Calculated properties

orthorhombic Ca2SnTe3 in Immm by r2SCAN+rVV10 => calculated E_g^dir 1.40 eV, calculated band gap with SOC 1.25 eV
monoclinic Ag2Au4Sr3 in C2/m by DFT-r2SCAN => main component V_zz of the EFG tensor at Ag 7.55 ×10²¹ V/m², Ag quadrupolar asymmetry parameter η_Q 0.02